[HSEsol+SOC] NbWS₃Se, bromine dopant on a selenium site in a sheet, sublattice concentration 1/6 (remark: doubtful): workfunction = 6.05 eV
[LDA] tetragonal HfPt₂Au(110) slab (space group P4/mmm), 9.7-Å-thick slab: workfunction = 5.12 eV
[r²SCAN+SOC] tetragonal HgSb₂(110) slab (space group I4₁/amd), 6.2-Å-thick slab: workfunction = 4.47 eV
[PBEsol] PdZrWSe6, sheet (remark: doubtful): workfunction = 5.32 eV
[r²SCAN] orthorhombic TiCoAl₄(010) slab (space group Amm2), 5.9-Å-thick slab: workfunction = 4.29 eV
[HSE06] tetragonal Ca₂Rh(101) slab (space group I4/mcm), 6.9-Å-thick slab: workfunction = 3.02 eV
[mBEEF] Mg2PdSn2 (space group I41/amd), (001) surface, 9.8 Å film: workfunction = 4.12 eV
[LDA] tetragonal Zr₄CoPt(101) slab (space group P4/mcc), 4.1-Å-thick slab: workfunction = 3.10 eV
[r²SCAN+D3(BJ)] tetragonal Mg₂Zr₂Zn(001) slab (space group I4/mmm), 10.3-Å-thick slab: workfunction = 2.90 eV
[r²SCAN] orthorhombic TiV₆Mo₅(010) slab (space group Cmmm), 19.4-Å-thick slab: workfunction = 4.73 eV
[LDA] orthorhombic Ti₆CoCu₅(010) slab (space group Cmm2), 6.5-Å-thick slab: workfunction = 4.39 eV
[MGGAC] PrCd₂, (10-10) thin film, approximately 9 Å thick, with Pb on the outermost Cd sites: workfunction = 4.42 eV
[WC] C14 Laves phase ScTc₂(10-10) slab, 4.5-Å-thick slab: workfunction = 3.76 eV
[PBEsol] CsCl-type DyAl(110) slab, 5.0-Å-thick slab: workfunction = 3.01 eV
[GAM] Co₂AlSi, (110) thin film, thickness: approx. 8 Å, indexing: ordered cell, substitution: Ga for outermost Al (remark: doubtful): workfunction = 4.66 eV
[HSE06] orthorhombic Hf₆MnZn₅(001) slab (space group Immm), 13.7-Å-thick slab: workfunction = 4.42 eV
[MVS] monoclinic Ta₅Mo(100) slab (space group C2/m), 14.7-Å-thick slab: workfunction = 3.67 eV
[PBEsol] orthorhombic TiWSi(001) slab (space group Pnma), 8.0-Å-thick slab: workfunction = 4.59 eV
[r²SCAN+SOC] tetragonal HfNb₂Ga₂(100) slab (space group P4/mbm), 17.5-Å-thick slab: workfunction = 3.95 eV
[HISS] tetragonal Ru₂CoAl₂(001) slab (space group I4/mmm), 21.1-Å-thick slab: workfunction = 3.30 eV
[HSEsol] tetragonal CaScPt₂Al(100) slab (space group I-4m2), 6.2-Å-thick slab: workfunction = 3.56 eV
[SG4] YRh₂B₂C, (100) thin film, ~8 Å thick: workfunction = 4.29 eV
[r²SCAN] TaOsSb, (110) film, about 13 Å thick (on the ordered crystal's own axes), with Bi for the outermost Sb: workfunction = 4.17 eV
[PBEsol] tetragonal HfTiAuCu(110) slab (space group P4mm), 6.9-Å-thick slab: workfunction = 4.33 eV